Simulation summary

When an added Fe atom in organosilicate glass (SiCOH), methyl-to-silicon ratio 2:3 (charge +1, mean over cells) is calculated with HSE06 on r2SCAN geometries (remark: not checked against measurements; the glass is a bond-switching model), the barrier to migrate 10 Å from its lowest site is 0.77 eV. We ran r2SCAN+rVV10 on r2SCAN geometries on interstitial Co in amorphous WO<sub>3</sub> (charge +3, mean over cells) (remark: not checked against measurements; a learned potential made the glass; a saddle is unconfirmed; a lower path may be missing) and found that its barrier to migrate 10 Å from its lowest site is 2.96 eV. We ran HSE06 on r2SCAN geometries on an extra Ni atom in amorphous La2Si2O7 (charge +1, mean over cells) (remark: not checked against measurements; a learned potential made the glass; may be too low, as a lower state was found; a lower path may be missing) and found that its barrier to migrate 10 Å from its lowest site is 1.77 eV. We ran r2SCAN on an extra Co atom in PSG with P:Si = 1:8 (charge 0, mean over cells) (remark: not checked against measurements; the glass is a bond-switching model; a lower path may be missing) and found that its barrier to migrate 10 Å from its lowest site is 2.31 eV. We ran r2SCAN on an interstitial W in OSG (SiCOH) (a quarter of bridging linkages CH<sub>2</sub>) (charge 0, mean over cells) (remark: not checked against measurements; the glass is a bond-switching model; an electronic state is unsure; a saddle is unconfirmed; a lower path may be missing) and found that its barrier to migrate 10 Å from its lowest site is 3.79 eV. When interstitial Ru in amorphous ZrSiO<sub>4</sub> (charge 0, mean over cells) is calculated with r2SCAN (remark: not checked against measurements; a learned potential made the glass; an electronic state is unsure), the barrier to migrate 10 Å from its lowest site is 1.98 eV. When interstitial Fe in amorphous Al<sub>2</sub>O<sub>3</sub> (charge +2, mean over cells) is calculated with r2SCAN (remark: not checked against measurements; a learned potential made the glass; the glass settles at the lowest site, which raises the barrier), the barrier to migrate 10 Å from its lowest site is 2.79 eV. When a single Mg impurity atom in H-free SiOC glass with 9% C (charge 0, mean over cells) is calculated with r2SCAN (remark: not checked against measurements; the glass is a bond-switching model; a lower path may be missing; charge or spin leaves the guest in some cells), the barrier to migrate 10 Å from its lowest site is 2.96 eV. When one excess W atom in hydrogenated a-SiCN at 39 at.% H (charge 0, mean over cells) is calculated with r2SCAN+rVV10 on r2SCAN geometries (remark: not checked against measurements; the glass is a bond-switching model; charge or spin leaves the guest in some cells; an electronic state is unsure; a saddle is unconfirmed; a lower path may be missing), the barrier to migrate 10 Å from its lowest site is 6.64 eV. We ran DD-PBE0 on r2SCAN geometries on an extra Al atom in amorphous GeSe (charge +1, mean over cells) (remark: not checked against measurements; a learned potential made the glass; a lower path may be missing) and found that its barrier to migrate 10 Å from its lowest site is 1.71 eV. When interstitial La in amorphous SnO<sub>2</sub> (charge +3, mean over cells) is calculated with r2SCAN (remark: not checked against measurements; a learned potential made the glass), the barrier to migrate 10 Å from its lowest site is 4.98 eV. When one excess Ca atom in hydrogenated a-SiCN at 21 at.% H (charge 0, mean over cells) is calculated with r2SCAN+rVV10 on r2SCAN geometries (remark: not checked against measurements; the glass is a bond-switching model; the guest binds to a flaw of the glass in some cells; may be too low, as a lower state was found), the barrier to migrate 10 Å from its lowest site is 3.17 eV. When an extra Ni atom in amorphous LaAlO3 (charge +2, mean over cells) is calculated with r2SCAN (remark: not checked against measurements; a learned potential made the glass; a lower path may be missing; an electronic state is unsure), the barrier to migrate 10 Å from its lowest site is 2.75 eV. When interstitial Mo in amorphous Ta<sub>3</sub>N<sub>5</sub> (charge 0, mean over cells) is calculated with r2SCAN+rVV10 on r2SCAN geometries (remark: not checked against measurements; a learned potential made the glass; charge or spin leaves the guest in some cells; a saddle is unconfirmed), the barrier to migrate 10 Å from its lowest site is 3.66 eV. We ran HSE06 on r2SCAN geometries on an extra Na atom in amorphous HfSiO4 (charge +1, mean over cells) (remark: not checked against measurements; a learned potential made the glass; a lower path may be missing) and found that its barrier to migrate 10 Å from its lowest site is 1.56 eV. We ran r2SCAN on interstitial Al in amorphous La<sub>2</sub>O<sub>3</sub> (charge +3, mean over cells) (remark: not checked against measurements; a learned potential made the glass; may be too low, as a lower state was found; the glass settles at the lowest site, which raises the barrier; a lower path may be missing; a saddle is unconfirmed) and found that its barrier to migrate 10 Å from its lowest site is 4.46 eV. When interstitial Ni in amorphous MgAl<sub>2</sub>O<sub>4</sub> (charge 0, mean over cells) is calculated with PBEsol on r2SCAN geometries (remark: not checked against measurements; a learned potential made the glass), the barrier to migrate 10 Å from its lowest site is 2.26 eV. We ran r2SCAN+rVV10 on r2SCAN geometries on interstitial La in amorphous In<sub>2</sub>O<sub>3</sub> (charge +3, mean over cells) (remark: not checked against measurements; a learned potential made the glass; a lower path may be missing) and found that its barrier to migrate 10 Å from its lowest site is 3.97 eV. When interstitial Y in amorphous TiO<sub>2</sub> (charge +3, mean over cells) is calculated with r2SCAN+rVV10 on r2SCAN geometries (remark: not checked against measurements; a learned potential made the glass; a lower path may be missing), the barrier to migrate 10 Å from its lowest site is 3.25 eV. When amorphous SiO<sub>2</sub> with one OH group to six Si, containing one interstitial Ag atom (charge 0, mean over cells) is calculated with HSE06 on r2SCAN geometries (remark: not checked against measurements; the glass is a bond-switching model; a lower path may be missing), the barrier to migrate 10 Å from its lowest site is 1.06 eV. We ran r2SCAN+rVV10 on r2SCAN geometries on interstitial Co in amorphous ZrSiO<sub>4</sub> (charge +2, mean over cells) (remark: not checked against measurements; a learned potential made the glass) and found that its barrier to migrate 10 Å from its lowest site is 1.78 eV. We ran r2SCAN on interstitial Au in amorphous Si<sub>2</sub>N<sub>2</sub>O (charge 0, mean over cells) (remark: not checked against measurements; a learned potential made the glass; charge or spin leaves the guest in some cells; a lower path may be missing) and found that its barrier to migrate 10 Å from its lowest site is 2.43 eV. We ran PBEsol on r2SCAN geometries on interstitial Co in amorphous ZnSnO<sub>3</sub> (charge +2, mean over cells) (remark: not checked against measurements; a learned potential made the glass; an electronic state is unsure; charge or spin leaves the guest in some cells) and found that its barrier to migrate 10 Å from its lowest site is 2.21 eV. When interstitial Cr in amorphous Si<sub>3</sub>N<sub>4</sub> (charge 0, mean over cells) is calculated with DD-PBE0 on r2SCAN geometries (remark: not checked against measurements; a learned potential made the glass; the guest binds to a flaw of the glass in some cells; the glass settles at the lowest site, which raises the barrier; a lower path may be missing), the barrier to migrate 10 Å from its lowest site is 3.94 eV. When interstitial Pt in amorphous HfO<sub>2</sub> (charge 0, mean over cells) is calculated with r2SCAN (remark: not checked against measurements; a learned potential made the glass; a lower path may be missing), the barrier to migrate 10 Å from its lowest site is 3.13 eV. When interstitial Ni in amorphous Ta<sub>2</sub>O<sub>5</sub> (charge +2, mean over cells) is calculated with r2SCAN+rVV10 on r2SCAN geometries (remark: not checked against measurements; a learned potential made the glass), the barrier to migrate 10 Å from its lowest site is 1.51 eV. When an interstitial Ge in OSG (SiCOH) (a quarter of bridging linkages CH<sub>2</sub>) (charge 0, mean over cells) is calculated with r2SCAN (remark: not checked against measurements; the glass is a bond-switching model), the barrier to migrate 10 Å from its lowest site is 2.59 eV. We ran HSE06 on r2SCAN geometries on an extra In atom in amorphous Al2O3 (charge +1, mean over cells) (remark: not checked against measurements; a learned potential made the glass; a lower path may be missing) and found that its barrier to migrate 10 Å from its lowest site is 3.65 eV. We ran r2SCAN+rVV10 on r2SCAN geometries on an extra Mo atom in amorphous GeS2 (charge 0, mean over cells) (remark: not checked against measurements; a learned potential made the glass; a saddle is unconfirmed; the guest binds to a flaw of the glass in some cells; a lower path may be missing) and found that its barrier to migrate 10 Å from its lowest site is 2.55 eV. We ran PBEsol on r2SCAN geometries on interstitial Ca in amorphous Ta<sub>3</sub>N<sub>5</sub> (charge +2, mean over cells) (remark: not checked against measurements; a learned potential made the glass; a lower path may be missing) and found that its barrier to migrate 10 Å from its lowest site is 4.48 eV. We ran r2SCAN on an interstitial Ir impurity in a-Si:H with hydrogen concentration of 10 at.% (charge 0, mean over cells) (remark: not checked against measurements; a learned potential made the glass; a lower path may be missing; a saddle is unconfirmed) and found that its barrier to migrate 10 Å from its lowest site is 2.29 eV. We ran DD-PBE0 on r2SCAN geometries on interstitial Cd in amorphous InGaZnO<sub>4</sub> (charge +2, mean over cells) (remark: not checked against measurements; a learned potential made the glass; a lower path may be missing; the glass settles at the lowest site, which raises the barrier) and found that its barrier to migrate 10 Å from its lowest site is 2.34 eV.